At the DFT (r2SCAN) level, Cl4PbSn in P-1 shows a mean distance from Sn to its 7 nearest neighbours of 2.992 Å.

According to DFT (r2SCAN), O16Sn7Zr in P1 has a mean distance from Sn to its 7 nearest neighbours of 2.143 Å.